Computed values

Task: estimate the r2SCAN ΔSCF on r2SCAN+rVV10 geometries result for a surface O atom (bonded to H and Si, and to Hf of the adsorbate; donating an H bond to O; 0.1 Å below the adsorbate-free surface's top heavy atom) beside the adsorbed product of the step O-H* + HfI4 → O-HfI3* + HI on hydroxylated α-cristobalite SiO2(101) (single silanols, 4.9 OH/nm²) (areal coverage of 0.61 per square nanometer) (remark: its lab check passed, but had no case like this; the product may have lower forms).
Answer: O 1s BE (vs. E_vac of the adsorbate-free surface, one-point calibration to experiment) 539.15 eV, O 1s chemical shift referenced to the substrate's own O 1s line 1.18 eV, O 1s CLS in the initial-state approximation, relative to the substrate peak 1.28 eV and final-state contribution to the O 1s core-level shift relative to the substrate peak -0.10 eV